Relaxed structures from a DFT study of these cases:
- the reaction Ga(tfac)* + Cl* + Htfac(g) → Ga(tfac)2* + HCl(g) (tfac = trifluoroacetylacetonate) at a top Ga atom (originally bonded to 3 N and 2 Cl) on GaN(0001), with three Cl for every four top Ga atoms
- a top Ga atom (originally bonded to 3 N and 2 Cl) carrying 1 tfac (the surface has 1 Cl fewer; tfac = trifluoroacetylacetonate) on GaN(0001), with three Cl for every four top Ga atoms
- a top Ga atom (originally bonded to 3 N and 2 Cl) carrying 2 tfac (the surface has 2 Cl fewer; tfac = trifluoroacetylacetonate) on GaN(0001), with three Cl for every four top Ga atoms

They can include metastable forms and reference structures, such as a clean host or a free molecule. Learned potentials proposed many of the starting structures, and made any amorphous part.

A slab (C10Cl7F6Ga48H17N48O4), relaxed in r2SCAN+rVV10 with the first 57 atoms held:
140
Lattice="11.0056 0 0 -5.5028 9.5311 0 0 0 32.5" pbc="T T F"
H 1.829 0.009 6
H -0.906 1.589 6
H 1.829 3.167 6
H 7.332 3.187 6
H 4.597 4.766 6
H 7.332 6.345 6
H 1.829 6.364 6
H -0.906 7.943 6
H 1.829 9.522 6
N 7.339 0.003 7.02
N 4.586 1.589 6.954
N 10.085 1.589 7.02
N 1.836 3.18 7.02
N 7.339 3.174 7.02
N -0.917 4.766 6.954
N 4.582 4.766 7.02
N -3.667 6.357 7.02
N 1.836 6.351 7.02
N -0.921 7.943 7.02
N 4.586 7.943 6.954
N -3.667 9.528 7.02
Ga 3.708 0.068 7.603
Ga 0.917 1.589 7.639
Ga 6.341 1.589 7.603
Ga 3.708 3.109 7.603
Ga -1.795 3.245 7.603
Ga 0.838 4.766 7.603
Ga 6.42 4.766 7.639
Ga -1.795 6.286 7.603
Ga 3.708 6.422 7.603
Ga 0.917 7.943 7.639
Ga 6.341 7.943 7.603
Ga 3.708 9.463 7.603
N 3.668 0 9.56
N 9.171 0 9.56
N 0.917 1.589 9.56
N 6.42 1.589 9.56
N -1.834 3.177 9.56
N 3.668 3.177 9.56
N 0.917 4.766 9.56
N 6.42 4.766 9.56
N -1.834 6.354 9.56
N 3.668 6.354 9.56
N -4.586 7.943 9.56
N 0.917 7.943 9.56
Ga 1.834 0 10.198
Ga 7.337 0 10.198
Ga -0.917 1.589 10.198
Ga 4.586 1.589 10.198
Ga 1.834 3.177 10.198
Ga 7.337 3.177 10.198
Ga -0.917 4.766 10.198
Ga 4.586 4.766 10.198
Ga -3.669 6.354 10.198
Ga 1.834 6.354 10.198
Ga -0.917 7.943 10.198
Ga 4.586 7.943 10.198
N 1.826 0.007 12.137
N 4.584 1.611 12.132
N 10.084 1.579 12.142
N 7.337 3.185 12.135
N -0.895 4.778 12.123
N 4.608 4.761 12.149
N 7.334 6.356 12.135
N 4.562 7.942 12.139
N -0.904 7.955 12.146
N 1.815 9.524 12.136
N 1.827 3.152 12.154
N 1.841 6.336 12.167
Ga -1.824 3.195 12.728
Ga -1.831 6.353 12.731
Ga 6.403 7.949 12.737
Ga 9.14 0.003 12.773
Ga 3.674 0.053 12.808
Ga 0.906 1.577 12.81
Ga 6.392 1.594 12.831
Ga 0.927 4.73 12.816
Ga 6.433 4.764 12.798
Ga 3.688 6.327 12.799
Ga 0.932 7.936 12.769
Ga 3.675 3.171 12.887
N -1.757 3.239 14.645
N 6.544 1.605 14.707
N -1.831 6.343 14.68
N 6.35 7.921 14.677
N -1.886 9.49 14.698
N 3.627 9.519 14.736
N 0.865 1.521 14.808
N 3.603 3.306 14.752
N 0.902 4.733 14.785
N 6.503 4.779 14.795
N 3.695 6.349 14.768
N 0.923 7.922 14.794
Ga -0.964 7.975 15.097
Ga 7.422 3.13 15.232
Ga 7.276 0.047 15.345
Ga 10.007 1.61 15.321
Ga 1.86 6.298 15.296
Ga -3.638 6.424 15.317
Ga 4.552 7.95 15.29
Ga -3.636 9.463 15.28
Ga 1.89 3.105 15.426
Ga 4.627 4.692 15.418
Ga -0.913 4.792 15.383
H 5.022 1.39 16.33
Cl 8.673 1.99 17.222
Cl -3.166 7.949 17.213
C 5.129 1.439 17.42
Cl -1.314 5.104 17.514
Cl 4.489 8.404 17.531
O 1.214 9.165 17.517
H 5.864 2.227 17.625
Cl 1.621 2.698 17.58
Cl 5.153 4.891 17.561
Cl 1.923 6.098 17.563
H 4.184 1.74 17.866
C 5.636 0.195 18.021
Ga 2.381 8.011 18.792
C -0.581 9.206 19.104
H 3.987 0.162 19.329
O 8.218 0.096 19.761
O 3.526 6.965 19.931
O 0.874 7.494 19.877
C -0.222 8.123 19.883
F -0.743 2.303 20.051
H 6.18 6.27 20.238
C 9.239 0.237 20.519
C 4.486 7.434 20.621
F -1.395 6.285 20.776
C 9.479 1.691 20.947
C -1.206 7.595 20.936
F -2.403 8.197 20.87
C 4.628 8.803 20.935
F 8.33 2.364 21.031
C 5.501 6.447 21.08
H 5.021 5.497 21.307
H 5.459 9.106 21.553
H 6.085 6.807 21.923
F -0.916 1.759 22.141
F -0.711 7.8 22.166

A slab (C10Cl7F6Ga48H17N48O4), relaxed in r2SCAN+rVV10 with the first 57 atoms held:
140
Lattice="11.0056 0 0 -5.5028 9.5311 0 0 0 32.5" pbc="T T F"
H 1.829 0.009 6
H -0.906 1.589 6
H 1.829 3.167 6
H 7.332 3.187 6
H 4.597 4.766 6
H 7.332 6.345 6
H 1.829 6.364 6
H -0.906 7.943 6
H 1.829 9.522 6
N 7.339 0.003 7.02
N 4.586 1.589 6.954
N 10.085 1.589 7.02
N 1.836 3.18 7.02
N 7.339 3.174 7.02
N -0.917 4.766 6.954
N 4.582 4.766 7.02
N -3.667 6.357 7.02
N 1.836 6.351 7.02
N -0.921 7.943 7.02
N 4.586 7.943 6.954
N -3.667 9.528 7.02
Ga 3.708 0.068 7.603
Ga 0.917 1.589 7.639
Ga 6.341 1.589 7.603
Ga 3.708 3.109 7.603
Ga -1.795 3.245 7.603
Ga 0.838 4.766 7.603
Ga 6.42 4.766 7.639
Ga -1.795 6.286 7.603
Ga 3.708 6.422 7.603
Ga 0.917 7.943 7.639
Ga 6.341 7.943 7.603
Ga 3.708 9.463 7.603
N 3.668 0 9.56
N 9.171 0 9.56
N 0.917 1.589 9.56
N 6.42 1.589 9.56
N -1.834 3.177 9.56
N 3.668 3.177 9.56
N 0.917 4.766 9.56
N 6.42 4.766 9.56
N -1.834 6.354 9.56
N 3.668 6.354 9.56
N -4.586 7.943 9.56
N 0.917 7.943 9.56
Ga 1.834 0 10.198
Ga 7.337 0 10.198
Ga -0.917 1.589 10.198
Ga 4.586 1.589 10.198
Ga 1.834 3.177 10.198
Ga 7.337 3.177 10.198
Ga -0.917 4.766 10.198
Ga 4.586 4.766 10.198
Ga -3.669 6.354 10.198
Ga 1.834 6.354 10.198
Ga -0.917 7.943 10.198
Ga 4.586 7.943 10.198
N 1.855 0.013 12.12
N 10.083 1.583 12.146
N 1.84 3.18 12.139
N 7.315 3.168 12.117
N -0.938 4.771 12.145
N 4.581 4.762 12.138
N -3.657 6.355 12.15
N 1.827 6.364 12.132
N 4.593 7.96 12.141
N 4.585 1.586 12.153
N -0.909 7.929 12.16
N 1.842 9.516 12.157
Ga 0.929 1.582 12.738
Ga 9.133 3.172 12.747
Ga 0.907 4.772 12.733
Ga 6.419 4.752 12.739
Ga 3.666 6.364 12.73
Ga -4.562 7.97 12.745
Ga 9.169 0.003 12.814
Ga -1.832 6.361 12.825
Ga 0.914 7.946 12.812
Ga 3.692 0.01 12.876
Ga 6.4 1.577 12.867
Ga 3.685 3.15 12.865
N 0.934 1.599 14.684
N 6.551 1.564 14.731
N 9.129 3.172 14.677
N 0.859 4.81 14.673
N 6.401 4.756 14.684
N 3.653 6.424 14.67
N -4.564 7.968 14.678
N -1.88 9.399 14.744
N 3.589 3.317 14.79
N 0.928 7.924 14.792
N -1.862 6.294 14.885
N 3.743 9.529 14.855
Ga 1.801 3.221 15.192
Ga 4.564 4.818 15.199
Ga -0.88 1.66 15.272
Ga -0.927 4.678 15.312
Ga 1.844 6.334 15.337
Ga 7.259 6.352 15.272
Ga 4.657 7.908 15.298
Ga 1.896 0.032 15.353
Ga 7.317 0.027 15.362
Ga 7.267 3.135 15.365
Ga -0.922 7.979 15.397
H 3.835 2.634 17.174
Cl -0.171 3.181 17.152
Cl 5.547 6.489 17.151
Cl 2.2 5.702 17.414
Cl 1.431 0.092 17.507
Cl 7.417 3.562 17.514
Cl 2.257 9.306 17.584
Cl -0.841 7.528 17.651
C 3.722 2.811 18.247
O 5.076 0.929 18.458
H 2.716 3.142 18.491
H 4.435 3.6 18.515
C 4.1 1.572 18.968
Ga 0.42 8.98 19.285
H 3.856 5.948 19.836
O 1.352 7.435 19.897
C 3.391 1.184 20.121
F 9.228 2.327 20.254
O 6.973 0.648 20.381
H 2.565 1.801 20.439
C 2.502 7.439 20.448
H 2.391 5.321 20.608
O -0.98 8.66 20.553
C 3.141 6.107 20.65
C 8.129 0.327 20.809
C -1.888 9.526 20.778
C 3.189 8.599 20.857
C 8.935 1.537 21.295
H 4.18 8.488 21.27
F -3.681 8.142 21.418
H 3.695 6.071 21.587
F 10.089 1.184 21.88
C -2.853 9.094 21.888
F 8.226 2.253 22.174
F 1.893 0.576 22.331
F -2.191 8.585 22.929

A slab (C10Cl7F6Ga48H17N48O4), relaxed in r2SCAN+rVV10 with the first 57 atoms held:
140
Lattice="11.0056 0 0 -5.5028 9.5311 0 0 0 32.5" pbc="T T F"
H 1.829 0.009 6
H -0.906 1.589 6
H 1.829 3.167 6
H 7.332 3.187 6
H 4.597 4.766 6
H 7.332 6.345 6
H 1.829 6.364 6
H -0.906 7.943 6
H 1.829 9.522 6
N 7.339 0.003 7.02
N 4.586 1.589 6.954
N 10.085 1.589 7.02
N 1.836 3.18 7.02
N 7.339 3.174 7.02
N -0.917 4.766 6.954
N 4.582 4.766 7.02
N -3.667 6.357 7.02
N 1.836 6.351 7.02
N -0.921 7.943 7.02
N 4.586 7.943 6.954
N -3.667 9.528 7.02
Ga 3.708 0.068 7.603
Ga 0.917 1.589 7.639
Ga 6.341 1.589 7.603
Ga 3.708 3.109 7.603
Ga -1.795 3.245 7.603
Ga 0.838 4.766 7.603
Ga 6.42 4.766 7.639
Ga -1.795 6.286 7.603
Ga 3.708 6.422 7.603
Ga 0.917 7.943 7.639
Ga 6.341 7.943 7.603
Ga 3.708 9.463 7.603
N 3.668 0 9.56
N 9.171 0 9.56
N 0.917 1.589 9.56
N 6.42 1.589 9.56
N -1.834 3.177 9.56
N 3.668 3.177 9.56
N 0.917 4.766 9.56
N 6.42 4.766 9.56
N -1.834 6.354 9.56
N 3.668 6.354 9.56
N -4.586 7.943 9.56
N 0.917 7.943 9.56
Ga 1.834 0 10.198
Ga 7.337 0 10.198
Ga -0.917 1.589 10.198
Ga 4.586 1.589 10.198
Ga 1.834 3.177 10.198
Ga 7.337 3.177 10.198
Ga -0.917 4.766 10.198
Ga 4.586 4.766 10.198
Ga -3.669 6.354 10.198
Ga 1.834 6.354 10.198
Ga -0.917 7.943 10.198
Ga 4.586 7.943 10.198
N 1.826 0.007 12.137
N 4.584 1.612 12.132
N 10.084 1.58 12.142
N 7.337 3.185 12.135
N -0.895 4.778 12.123
N 4.608 4.761 12.149
N 7.334 6.356 12.135
N 4.562 7.942 12.139
N -0.904 7.955 12.146
N 1.815 9.524 12.136
N 1.827 3.153 12.155
N 1.841 6.336 12.167
Ga -1.824 3.196 12.727
Ga -1.831 6.353 12.731
Ga 6.403 7.949 12.737
Ga 9.139 0.004 12.773
Ga 3.674 0.053 12.808
Ga 0.906 1.577 12.811
Ga 6.391 1.594 12.831
Ga 0.927 4.73 12.817
Ga 6.432 4.765 12.796
Ga 3.688 6.327 12.799
Ga 0.932 7.935 12.77
Ga 3.675 3.172 12.888
N -1.757 3.24 14.645
N 6.543 1.606 14.708
N -1.831 6.343 14.68
N 6.35 7.922 14.676
N -1.886 9.49 14.699
N 3.626 9.52 14.735
N 0.865 1.522 14.809
N 3.603 3.306 14.753
N 0.903 4.734 14.787
N 6.503 4.78 14.792
N 3.695 6.349 14.768
N 0.923 7.922 14.795
Ga -0.964 7.974 15.098
Ga 7.42 3.132 15.227
Ga 7.276 0.048 15.346
Ga 10.006 1.61 15.322
Ga 1.86 6.299 15.299
Ga -3.639 6.424 15.316
Ga 4.551 7.951 15.288
Ga -3.636 9.463 15.28
Ga 1.89 3.105 15.427
Ga 4.627 4.693 15.418
Ga -0.913 4.792 15.382
H 5.009 1.383 16.335
Cl 8.682 1.988 17.223
Cl -3.165 7.948 17.213
C 5.129 1.436 17.424
Cl -1.306 5.105 17.513
Cl 4.493 8.411 17.526
O 1.213 9.161 17.513
H 5.871 2.22 17.615
Cl 1.626 2.697 17.582
Cl 5.161 4.894 17.56
Cl 1.936 6.102 17.569
H 4.192 1.743 17.879
C 5.638 0.191 18.022
Ga 2.391 8.019 18.794
C -0.576 9.198 19.105
H 3.99 0.152 19.333
O 8.2 0.12 19.75
O 3.554 7.008 19.945
O 0.888 7.495 19.88
C -0.211 8.118 19.886
F -0.767 2.372 20.047
H 6.222 6.358 20.199
C 9.225 0.291 20.494
C 4.52 7.505 20.609
F -1.458 6.288 20.687
C 9.434 1.753 20.918
C -1.196 7.573 20.93
F -2.361 8.24 20.933
C 4.64 8.88 20.905
F 8.274 2.411 20.96
C 5.565 6.546 21.057
H 5.111 5.594 21.324
H 5.476 9.206 21.506
H 6.169 6.938 21.873
F -1.002 1.834 22.132
F -0.668 7.669 22.157

A slab (C10Cl7F6Ga48H17N48O4), relaxed in r2SCAN+rVV10 with the first 57 atoms held:
140
Lattice="11.0056 0 0 -5.5028 9.5311 0 0 0 32.5" pbc="T T F"
H 1.829 0.009 6
H -0.906 1.589 6
H 1.829 3.167 6
H 7.332 3.187 6
H 4.597 4.766 6
H 7.332 6.345 6
H 1.829 6.364 6
H -0.906 7.943 6
H 1.829 9.522 6
N 7.339 0.003 7.02
N 4.586 1.589 6.954
N 10.085 1.589 7.02
N 1.836 3.18 7.02
N 7.339 3.174 7.02
N -0.917 4.766 6.954
N 4.582 4.766 7.02
N -3.667 6.357 7.02
N 1.836 6.351 7.02
N -0.921 7.943 7.02
N 4.586 7.943 6.954
N -3.667 9.528 7.02
Ga 3.708 0.068 7.603
Ga 0.917 1.589 7.639
Ga 6.341 1.589 7.603
Ga 3.708 3.109 7.603
Ga -1.795 3.245 7.603
Ga 0.838 4.766 7.603
Ga 6.42 4.766 7.639
Ga -1.795 6.286 7.603
Ga 3.708 6.422 7.603
Ga 0.917 7.943 7.639
Ga 6.341 7.943 7.603
Ga 3.708 9.463 7.603
N 3.668 0 9.56
N 9.171 0 9.56
N 0.917 1.589 9.56
N 6.42 1.589 9.56
N -1.834 3.177 9.56
N 3.668 3.177 9.56
N 0.917 4.766 9.56
N 6.42 4.766 9.56
N -1.834 6.354 9.56
N 3.668 6.354 9.56
N -4.586 7.943 9.56
N 0.917 7.943 9.56
Ga 1.834 0 10.198
Ga 7.337 0 10.198
Ga -0.917 1.589 10.198
Ga 4.586 1.589 10.198
Ga 1.834 3.177 10.198
Ga 7.337 3.177 10.198
Ga -0.917 4.766 10.198
Ga 4.586 4.766 10.198
Ga -3.669 6.354 10.198
Ga 1.834 6.354 10.198
Ga -0.917 7.943 10.198
Ga 4.586 7.943 10.198
N 1.855 0.013 12.121
N 10.083 1.583 12.147
N 1.841 3.18 12.138
N 7.315 3.167 12.118
N -0.939 4.771 12.144
N 4.582 4.763 12.136
N -3.657 6.355 12.149
N 1.827 6.364 12.131
N 4.593 7.961 12.141
N 4.585 1.586 12.153
N -0.91 7.93 12.16
N 1.842 9.516 12.157
Ga 0.93 1.583 12.737
Ga 9.133 3.172 12.747
Ga 0.907 4.772 12.731
Ga 6.42 4.751 12.74
Ga 3.666 6.364 12.73
Ga -4.563 7.969 12.745
Ga 9.169 0.002 12.814
Ga -1.833 6.361 12.825
Ga 0.914 7.946 12.811
Ga 3.692 0.01 12.878
Ga 6.401 1.576 12.868
Ga 3.687 3.153 12.863
N 0.936 1.599 14.684
N 6.553 1.562 14.732
N 9.13 3.172 14.678
N 0.86 4.809 14.671
N 6.404 4.753 14.685
N 3.652 6.424 14.667
N -4.565 7.967 14.676
N -1.882 9.398 14.747
N 3.592 3.322 14.785
N 0.925 7.925 14.789
N -1.863 6.294 14.886
N 3.743 9.528 14.857
Ga 1.805 3.222 15.185
Ga 4.567 4.822 15.204
Ga -0.878 1.659 15.271
Ga -0.926 4.679 15.31
Ga 1.842 6.335 15.338
Ga 7.257 6.351 15.274
Ga 4.657 7.906 15.3
Ga 1.893 0.03 15.352
Ga 7.317 0.024 15.363
Ga 7.27 3.133 15.364
Ga -0.921 7.978 15.398
H 3.888 2.66 17.107
Cl 5.547 6.469 17.144
Cl -0.171 3.183 17.155
Cl 2.177 5.741 17.416
Cl 1.405 0.082 17.503
Cl 7.424 3.543 17.521
Cl 2.252 9.282 17.59
Cl -0.843 7.516 17.658
C 3.739 2.833 18.175
O 5.048 0.918 18.393
H 2.727 3.164 18.394
H 4.434 3.626 18.478
C 4.095 1.593 18.903
Ga 0.398 8.993 19.268
O 1.341 7.495 19.998
C 3.378 1.232 20.061
H 9.234 2.182 20.25
F 3.195 5.417 20.187
O 6.916 0.745 20.302
H 2.563 1.868 20.367
O -1.018 8.701 20.527
C 3.578 0.046 20.728
C 2.422 7.623 20.666
C 8.066 0.534 20.802
C 3.097 8.777 21.005
C 8.85 1.743 21.177
C 2.956 6.278 21.184
F -3.504 8.018 21.514
H 4.045 8.687 21.513
H 8.196 2.488 21.631
H 9.688 1.512 21.83
C -2.889 9.162 21.843
F 4.09 6.415 21.881
F 2.04 5.722 21.99
F 1.663 0.552 22.074
F -2.227 8.961 22.989

A slab (C10Cl7F6Ga48H17N48O4), relaxed in r2SCAN+rVV10 with the first 57 atoms held:
140
Lattice="11.0056 0 0 -5.5028 9.5311 0 0 0 32.5" pbc="T T F"
H 1.829 0.009 6
H -0.906 1.589 6
H 1.829 3.167 6
H 7.332 3.187 6
H 4.597 4.766 6
H 7.332 6.345 6
H 1.829 6.364 6
H -0.906 7.943 6
H 1.829 9.522 6
N 7.339 0.003 7.02
N 4.586 1.589 6.954
N 10.085 1.589 7.02
N 1.836 3.18 7.02
N 7.339 3.174 7.02
N -0.917 4.766 6.954
N 4.582 4.766 7.02
N -3.667 6.357 7.02
N 1.836 6.351 7.02
N -0.921 7.943 7.02
N 4.586 7.943 6.954
N -3.667 9.528 7.02
Ga 3.708 0.068 7.603
Ga 0.917 1.589 7.639
Ga 6.341 1.589 7.603
Ga 3.708 3.109 7.603
Ga -1.795 3.245 7.603
Ga 0.838 4.766 7.603
Ga 6.42 4.766 7.639
Ga -1.795 6.286 7.603
Ga 3.708 6.422 7.603
Ga 0.917 7.943 7.639
Ga 6.341 7.943 7.603
Ga 3.708 9.463 7.603
N 3.668 0 9.56
N 9.171 0 9.56
N 0.917 1.589 9.56
N 6.42 1.589 9.56
N -1.834 3.177 9.56
N 3.668 3.177 9.56
N 0.917 4.766 9.56
N 6.42 4.766 9.56
N -1.834 6.354 9.56
N 3.668 6.354 9.56
N -4.586 7.943 9.56
N 0.917 7.943 9.56
Ga 1.834 0 10.198
Ga 7.337 0 10.198
Ga -0.917 1.589 10.198
Ga 4.586 1.589 10.198
Ga 1.834 3.177 10.198
Ga 7.337 3.177 10.198
Ga -0.917 4.766 10.198
Ga 4.586 4.766 10.198
Ga -3.669 6.354 10.198
Ga 1.834 6.354 10.198
Ga -0.917 7.943 10.198
Ga 4.586 7.943 10.198
N 7.326 0.032 12.137
N -0.895 1.565 12.143
N 4.588 1.585 12.147
N 1.828 3.172 12.141
N 7.339 3.199 12.138
N -0.918 4.765 12.135
N 4.6 4.76 12.134
N -3.668 6.371 12.135
N -0.902 7.938 12.137
N 4.549 7.927 12.148
N -3.658 9.529 12.146
N 1.823 6.344 12.153
Ga -1.824 3.162 12.732
Ga 0.932 7.968 12.745
Ga 6.394 7.95 12.74
Ga 9.146 0 12.765
Ga 0.95 1.584 12.79
Ga 0.907 4.744 12.8
Ga 6.423 4.788 12.781
Ga 3.654 6.306 12.793
Ga -1.833 6.358 12.763
Ga 3.7 0.008 12.855
Ga 6.393 1.632 12.864
Ga 3.679 3.16 12.856
N -1.745 3.133 14.665
N 3.618 3.265 14.709
N 6.455 4.835 14.743
N -1.847 6.306 14.72
N 6.305 7.93 14.69
N 0.962 8.007 14.702
N -1.868 9.346 14.743
N 3.647 9.523 14.749
N 0.967 1.547 14.783
N 6.557 1.697 14.763
N 0.855 4.757 14.777
N 3.612 6.305 14.769
Ga -3.623 9.44 15.247
Ga 7.292 0.11 15.298
Ga -0.879 1.549 15.267
Ga 7.415 3.256 15.269
Ga -3.665 6.433 15.349
Ga 1.756 6.356 15.3
Ga -0.882 7.881 15.288
Ga 4.495 7.905 15.266
Ga 1.914 3.169 15.395
Ga -0.97 4.736 15.355
Ga 4.599 4.667 15.386
H 4.909 1.147 16.309
Cl -2.468 4.28 17.235
Cl 0.146 6.788 17.228
Cl -3.388 7.796 17.295
C 4.881 0.966 17.39
Cl 3.67 7.683 17.439
O 7.239 0.554 17.487
Cl -0.618 1.281 17.54
Cl 5.053 4.727 17.549
Cl 1.786 3.452 17.57
H -0.906 9.451 17.563
H 4.122 1.609 17.834
C 6.198 1.167 18.017
Ga 8.779 0.079 18.767
C 6.276 1.995 19.136
H 5.371 2.516 19.404
O 8.537 1.681 19.798
O 1.944 8.606 19.75
C 7.414 2.259 19.875
O 4.705 9.006 19.906
H 6.446 6.845 20.1
F 1.044 5.582 20.169
C 2.259 7.588 20.45
C 4.692 7.899 20.542
F 8.184 4.377 20.561
F -0.093 7.351 20.696
C 3.519 7.173 20.828
C 7.386 3.37 20.934
C 1.064 6.718 20.879
C 6.018 7.372 20.962
F 6.154 3.868 21.119
H -4.316 8.194 21.205
H 3.607 6.256 21.392
H 5.943 6.667 21.787
F 7.824 2.906 22.109
F 1.155 6.382 22.179

A slab (C10Cl7F6Ga48H17N48O4), relaxed in r2SCAN+rVV10 with the first 57 atoms held:
140
Lattice="11.0056 0 0 -5.5028 9.5311 0 0 0 32.5" pbc="T T F"
H 1.829 0.009 6
H -0.906 1.589 6
H 1.829 3.167 6
H 7.332 3.187 6
H 4.597 4.766 6
H 7.332 6.345 6
H 1.829 6.364 6
H -0.906 7.943 6
H 1.829 9.522 6
N 7.339 0.003 7.02
N 4.586 1.589 6.954
N 10.085 1.589 7.02
N 1.836 3.18 7.02
N 7.339 3.174 7.02
N -0.917 4.766 6.954
N 4.582 4.766 7.02
N -3.667 6.357 7.02
N 1.836 6.351 7.02
N -0.921 7.943 7.02
N 4.586 7.943 6.954
N -3.667 9.528 7.02
Ga 3.708 0.068 7.603
Ga 0.917 1.589 7.639
Ga 6.341 1.589 7.603
Ga 3.708 3.109 7.603
Ga -1.795 3.245 7.603
Ga 0.838 4.766 7.603
Ga 6.42 4.766 7.639
Ga -1.795 6.286 7.603
Ga 3.708 6.422 7.603
Ga 0.917 7.943 7.639
Ga 6.341 7.943 7.603
Ga 3.708 9.463 7.603
N 3.668 0 9.56
N 9.171 0 9.56
N 0.917 1.589 9.56
N 6.42 1.589 9.56
N -1.834 3.177 9.56
N 3.668 3.177 9.56
N 0.917 4.766 9.56
N 6.42 4.766 9.56
N -1.834 6.354 9.56
N 3.668 6.354 9.56
N -4.586 7.943 9.56
N 0.917 7.943 9.56
Ga 1.834 0 10.198
Ga 7.337 0 10.198
Ga -0.917 1.589 10.198
Ga 4.586 1.589 10.198
Ga 1.834 3.177 10.198
Ga 7.337 3.177 10.198
Ga -0.917 4.766 10.198
Ga 4.586 4.766 10.198
Ga -3.669 6.354 10.198
Ga 1.834 6.354 10.198
Ga -0.917 7.943 10.198
Ga 4.586 7.943 10.198
N 1.839 0.001 12.146
N 7.33 0.024 12.14
N -0.896 1.57 12.147
N 4.585 1.585 12.148
N 1.821 3.171 12.145
N 7.344 3.183 12.13
N -0.917 4.767 12.134
N 4.587 4.752 12.122
N -3.672 6.371 12.142
N -0.898 7.946 12.129
N 1.827 6.347 12.16
N 4.568 7.937 12.155
Ga -1.821 3.164 12.738
Ga 6.41 4.762 12.73
Ga -1.821 6.37 12.744
Ga 9.151 0.005 12.775
Ga 0.947 1.581 12.815
Ga 0.906 4.744 12.797
Ga 3.673 6.317 12.772
Ga -4.597 7.965 12.773
Ga 0.925 7.97 12.756
Ga 3.687 0.008 12.869
Ga 6.39 1.617 12.862
Ga 3.668 3.153 12.859
N -1.748 3.156 14.675
N 3.588 3.278 14.713
N 6.421 4.778 14.676
N -1.847 6.33 14.697
N 3.649 6.321 14.738
N 0.957 7.997 14.726
N -1.887 9.355 14.73
N 0.954 1.56 14.794
N 6.568 1.673 14.761
N 0.845 4.785 14.793
N 6.345 7.922 14.763
N 3.662 9.524 14.756
Ga 7.41 3.24 15.244
Ga 1.803 6.363 15.206
Ga 7.328 6.356 15.16
Ga 7.302 0.092 15.321
Ga -0.885 1.564 15.286
Ga -0.903 7.925 15.343
Ga 4.52 7.914 15.297
Ga 1.889 3.176 15.413
Ga 4.586 4.672 15.369
Ga -0.984 4.769 15.361
Ga -3.6 9.494 15.405
H 4.9 1.245 16.28
Cl -2.587 4.492 17.18
Cl -0.229 7.052 17.331
C 4.827 1.147 17.368
Cl 3.51 7.738 17.397
Cl 5.046 4.863 17.518
Cl -3.637 8.846 17.532
H 4.442 0.144 17.592
O 7.145 0.579 17.55
Cl -0.866 1.518 17.562
Cl 1.732 3.555 17.571
H 4.112 1.872 17.751
C 6.129 1.264 18.036
Ga 8.676 0.122 18.807
C 6.215 2.092 19.158
H 5.332 2.667 19.384
O 1.962 8.562 19.836
O 4.715 9.087 19.795
O 8.427 1.662 19.923
H 6.537 6.954 19.909
C 7.328 2.291 19.95
F 0.754 5.926 20.079
C 4.796 7.989 20.437
C 2.378 7.573 20.532
F 8.244 4.306 20.748
C 3.679 7.217 20.817
C 6.17 7.526 20.77
H -4.17 8.378 20.897
C 7.305 3.392 21.018
F 6.123 4.024 21.08
C 1.235 6.697 21.062
H 3.85 6.32 21.392
F 0.237 7.458 21.523
H 6.188 6.874 21.64
F 1.635 5.892 22.056
F 7.559 2.875 22.225
